{"compound": "reaction Al(CH2CHCH2)(N(CH3)2)* → Al(N(CH3)2)* + CH2CHCH2* on Al/Ni-terminated NiAl(110)", "method": "rev-vdW-DF2", "remark": "this method puts whole depositions too far uphill", "ΔrE for separately adsorbed species [eV]": 0.56}
{"compound": "reaction Al(N(CH3)2)(CH3)2* → Al(CH3)2* + N(CH3)2* on Mo(110)", "method": "rev-vdW-DF2", "remark": "this method missed its lab check", "activation barrier relative to the adsorbed reactant [eV]": 0.42, "transition-state energy referenced to the vapor-phase reactant [eV]": -2.02}
{"compound": "decomposition of surface-bound CH3NC(CH3)(O)NCH3 to surface-bound CH3NC(CH3)(O)NCH2 and hydrogen adatom on Co(0001)", "method": "RPBE//rev-vdW-DF2", "activation barrier relative to the adsorbed reactant [eV]": 0.70}
{"compound": "V_O in a monoclinic-ZrO2(010) stack between TiN(001) electrodes", "system": "site in the monoclinic-phase ZrO2 film with 3 Zr bonds, 9.8 Å from the electrode's outermost plane at interface 1, 9.2×10¹³ cm⁻²", "method": "r²SCAN", "remark": "one site in one model; not checked against measurements", "E^f at EF of the metal electrode, vs. O2 molecules [eV]": 6.52, "scavenging energy to move this site's O into the electrode (negative if favourable) (on an inner site of the electrode's N in its middle plane, which is pushed towards the interface or into it) [eV]": 8.01, "ΔE_scav for O from this site into a N vacancy already present in the electrode (< 0 favourable) [eV]": 1.94, "energy cost of taking O from this site to the nearer interface (negative = energy gain) [eV]": 0.99}
{"compound": "hexagonal Laves phase MgIr2", "system": "crystal structure from r2SCAN", "method": "LAK", "mean Fermi velocity vF [×10⁵ m/s]": 4.55}
{"compound": "free-standing (111) slab of polar orthorhombic (Pca21) HfO2 with 5 cation layers", "system": "polarized along c, with F⁻ and H⁺ adsorbed on the positive and negative surfaces respectively, each at a coverage of 1 per 45 Å²", "method": "r2SCAN on r2SCAN+rVV10 geometries", "remark": "not checked against measurements", "surface formation energy (mean of both faces, relative to the crystal and free HF at 0 K) [J m⁻²]": 1.0, "E_rel w.r.t. monoclinic P21/c bulk and HF(g) at 0 K [meV per cation]": 333.0, "energy of the parent bulk crystal relative to the bulk monoclinic (P21/c) phase [meV per cation]": 61.7, "reaction energy ΔE per +/− charge pair deposited on the surfaces of the adsorbate-free slab, with HF as reactant (negative if downhill) [eV]": -2.994}
{"compound": "monoclinic ZrO2", "space_group": "P21/c", "system": "Fe on Zr's site, charge +2, spin 3, about C1 symmetry, nucleus: O with 1 Fe at 1.80 Å and 2 Zr at 2.18 to 2.21 Å, 1.8 Å from the atom with the most spin", "method": "PBEsol on HSE06 geometries", "remark": "not a gapped ground state in this method", "¹⁷O isotropic hyperfine coupling constant [MHz]": -3.26, "electron–nuclear dipolar coupling constant T for ¹⁷O (A∥ = A_iso + 2T) [MHz]": -3.69, "¹⁷O quadrupole coupling constant [MHz]": -3.25, "∫(ρ↑ − ρ↓) dV over the atom's Voronoi cell [electrons]": 0.236}
{"compound": "BH3(a) → BH2(a) + H(a) on the Rh(111) surface with a preadsorbed boron density of 23.8 atoms/nm²", "system": "slab cell with a surface area of 1.01 nm²", "method": "harmonic transition-state theory on r2SCAN+rVV10//rev-vdW-DF2", "remark": "the same calculation in rev-vdW-DF2 missed its lab check on clean surfaces' barriers; the surface itself rearranges; the layer rearranges into a lower form than its reference; an adsorbed state may be short-lived; the layer has a lower arrangement that the search missed; counts from the reactant's rearranged layer; the top may be too high, as its layer is in a higher form than the reactant's; the slab's lower magnetic state isn't used", "log10 of the forward rate constant in s⁻¹ at 200 °C": 11.4, "log10 of the forward rate constant in s⁻¹ at 300 °C": 11.7, "log10 of the forward rate constant in s⁻¹ at 400 °C": 11.9, "log10(k_rev/s⁻¹) at 300 °C, per site at unit coverages": 13.0}
{"compound": "amorphous In-Ga-Zn oxide (In:Ga:Zn = 2:1:1)", "system": "Zn atom (bonded to 4 O; 3.83 Å from the defect) at interstitial H (charge -1; as a hydroxyl; nearest metals In at 2.6 Å, In at 2.7 Å, Zn at 2.8 Å, Ga at 2.8 Å and Zn at 3.2 Å)", "method": "LAK on r2SCAN geometries", "remark": "such values missed their lab check; a learned potential made the glass; it may ionize in a larger cell; metals trap two of the electrons, and in HSE06 such forms are almost never as stable as charge +1", "⁶⁷Zn quadrupole coupling constant (C_Q) [MHz]": 24.8}
{"compound": "InGaZnO4 (amorphous)", "system": "O atom (bonded to 1 In, 1 Ga and 2 Zn; 3.35 Å from the defect) at interstitial H (charge +1; as a hydroxyl; nearest metals Ga at 2.4 Å, Zn at 2.6 Å, Ga at 2.6 Å, Ga at 3.1 Å and Zn at 3.1 Å)", "method": "r²SCAN", "remark": "not checked against measurements; a learned potential made the glass; without the cell's charged background, about 0.2 eV higher per unit of positive charge; with the core hole its sign may differ", "initial-state contribution to the O 1s binding energy shift from the average over O atoms in the defect-free film [eV]": 0.41, "initial-state ΔBE(O 1s) vs. the same atom without the defect [eV]": 0.18}
{"compound": "Si(111) surface with each topmost Si atom capped by one CH3", "system": "surface Si atom (bonded to 3 Si, and to O of the adsorbate; 2.7 Å below the adsorbate-free surface's top heavy atom) beside reacted H2O2 (split into H2O (with no bond to the surface) and O (on Si)), areal coverage of 0.87 per square nanometer", "method": "r2SCAN on r2SCAN+rVV10 geometries", "remark": "other products may be lower", "ground-state Bader charge of Si [e]": 0.66, "final-state partial charge on Si from Bader analysis, including the charge of the core hole [e]": -0.39}
{"compound": "gas-phase reaction [Zn(NiPr2)2]2 → 2 Zn(NiPr2)2", "method": "ωB97M(2)//PBE0-D3(BJ)", "remark": "not checked against measurements", "enthalpy change of dissociation at 298 K [kJ mol⁻¹]": 83.6}
{"compound": "gas-phase dissociative electron attachment e⁻ + BMe2(SiCl3) → BMe2 + SiCl3⁻", "method": "r2SCAN-D4//ωB97X-D3(BJ)", "remark": "not checked against measurements", "thermodynamic energy threshold E_thr at 0 K [eV]": 0.82}
{"compound": "β-Ga2O3", "space_group": "C2/m", "system": "Sc on Ga's site, octahedral Ga site, neutral, 1e20 defects/cm³", "method": "r2SCAN + T-matrix and Boltzmann transport", "remark": "this method missed its lab check; the longest shear waves are probably too slow", "mean phonon-defect scattering rate τ⁻¹ at 1 THz from the mass perturbation VM alone [ns⁻¹]": 0.0099}
{"compound": "magnesia", "system": "C-on-O substitution, charge +1, spin 3/2, about Oh symmetry, nucleus: C with 6 Mg at 2.25 Å, part of the defect and with the most spin", "method": "r2SCAN on HSE06 geometries", "remark": "in a test radical the isotropic part was over 25% off the all-electron value", "isotropic HFCC for ¹³C [MHz]": 50.7, "¹³C anisotropic hyperfine parameter b (A∥ = a + 2b) [MHz]": 0.00}
{"compound": "(43-71) twin boundary of HCP Ru", "method": "PBEsol + Landauer transport", "remark": "the same calculation in r2SCAN missed its lab check", "AR [fΩ m²]": 0.400, "electron reflection coefficient R (mean) [%]": 37.2, "area-normalized Landauer conductance [×10¹⁵ S/m²]": 0.9298}